Simulation summary

Calculations on Mg₂Ge₃O₈ in C2/m with HSE06 yield a CBM effective mass of 0.34 mₑ.
In experiments on Zn2SiO4 (willemite, R-3), the band gap is 5.4 eV. With DD-r2SCANH, we obtain for modified spinel zinc silicate a calculated maximum bandgap in the neighbourhood of the Fermi energy of 5.639 eV and a calculated energy gap between occupied and unoccupied states of 5.639 eV.
With HSE06, we obtain for Pb substituting for Ru in Lu2Ru2O7 in Fd-3m (1 in 8) a density of states within about 0.4 eV of the Fermi energy of 0.002 states/eV per atom, a net spin magnetic moment per cell of 14 μ_B and a maximum atom-resolved spin moment of 1.425 μ_B.
Calculations on Sb substituting for P in Ag3PS4 in Pmn21 (1 in 4) with SOGGA (remark: doubtful: it includes the strain energy of another functional's geometry) yield a substitutional energy of 0.96 eV.
With r²SCAN, we obtain for the BaPd₂Sb₂(1 0 0) surface in P4/nmm (film 9.4 angstroms in thickness) a surface energy γ of 0.67 J/m^2.
Calculations on a (11-20) film of MoRuGe (about 8 Å thick (on the ordered crystal's own axes), with W for the outermost Ru) with HSE06 yield an E_vac − EF of 4.71 eV.
With HSE06, we obtain for Bi2PbSnO6 in R3 (remark: doubtful: it includes the strain energy of another functional's geometry) a ΔHf of -1.21 eV/atom.
With SCAN+rVV10, we obtain for a neutral Ca self-interstitial (Caᵢ) in Cs₄CaF₅ in I4/m (supercell of 30 atoms) a density of states within about 0.4 eV of the Fermi energy of 0.197 states/eV per atom.
With HSE06, we obtain for BaSn₃O₄ in P-62c a calculated maximum bandgap in the neighbourhood of the Fermi energy of 2.578 eV and a calculated energy gap between occupied and unoccupied states of 2.578 eV.
Calculations on Ni₂Pt₂TiSi₃ in P2 with r²SCAN yield a density of states within about 0.4 eV of the Fermi energy of 0.510 states/eV per atom.
With PET-OMat-S (machine-learned potential), we obtain for the Hf₂Ru₆C(1 1 1) surface in Fm-3m (film 9.1 angstroms in thickness) a surface energy γ of 2.22 J/m^2.
With r2SCAN+rVV10, we obtain for a neutral Te vacancy (V_Te) (site 3 of 3) in ordered TiMoS₂.₅Te₁.₅ in P3m1 (supercell size: 36 atoms, reference: pure elements) an energy of formation of 2.46 eV.
Calculations on a neutral C interstitial in La9In3N2 in P-3m1 (28-atom cell) with r²SCAN yield a maximum host-atom displacement of 0.145 angstrom.
Calculations on BaMg₆Zn₄ in P-6m2 with r2SCAN+SOC yield a density of states within about 0.4 eV of the Fermi energy of 0.384 states/eV per atom.
With PBEsol, we obtain for Mn₂Ge in P-62m a ΔHf of -0.04 eV/atom.
With PBEsol, we obtain for ordered RhZn₂Ge₀.₅Si₀.₅ in P-6m2 an incompressibility of 147 GPa.
With HSE06, we obtain for Se substituting for S (site 6 of 8) in CdZn7S8 in Pm (1 in 16) a substitutional energy of 0.28 eV.
Calculations on the (110) surface of Ni2P2O7 in C2/m (5.0 Å film) with BEEF-vdW (remark: not the ground state) yield a calculated band gap of 0.67 eV.
With HSE12s, we obtain for the Cr₄Ru(1 0 0) surface in I4/m (film 6.4 angstroms in thickness) a density of states within about 0.2 eV of the Fermi energy of 0.732 states/eV per atom.
With r²SCAN, we obtain for a substitutional Pb impurity at the Ag site (Pb_Ag) (site 3 of 4) in Pt₃Ag₂ in P1 (1/12 substitution) an a of 4.915 angstrom, a lattice constant b of 4.915 angstrom, a unit-cell edge length c of 7.469 angstrom, a ⟨dNN⟩ (dopant site, 12-fold coordination) of 2.870 angstrom and a per-atom volume change ΔV/V0 of 1.247 %.
With r2SCAN+SOC, we obtain for a neutral Pd vacancy (V_Pd) in Ba₈Pd₃P in R-3m (supercell of 24 atoms) a density of states within about 0.4 eV of the Fermi energy of 0.836 states/eV per atom.
With r²SCAN, we obtain for a sheet of γ-H4NBr in P4/nmm (2 layers) a VBM depth below vacuum of 7.46 eV.
With TASK, we obtain for a substitutional Ge impurity at the Al site (Ge_Al) in LiCuAl₂Se₄ in I-42m (1/8 substitution) (remark: doubtful) a net spin magnetic moment per cell of 0.111 μ_B and a maximum atom-resolved spin moment of 0.017 μ_B.
Calculations on TaHf₂S₄TeSe in Cm with MS0 (remark: doubtful: it includes the strain energy of another functional's geometry) yield an energy of mixing ΔE_mix (reference states: TaHf₂S₄Se₂ and TaHf₂S₄Te₂, both in space group Cm) of -1.955 meV per atom.